Task: estimate the r2SCAN+rVV10 result for a single Au adatom on Ta(110) under 1.5% of biaxial compression.
Answer: distance to the nearest Ta atom (at the easiest hop's saddle) 2.63 Å, height above the clean surface's outermost atom (at the easiest hop's saddle) 2.13 Å, Bader charge (at the easiest hop's saddle) -0.71 e and magnitude of its Hirshfeld spin moment (at the easiest hop's saddle) 0.00 μB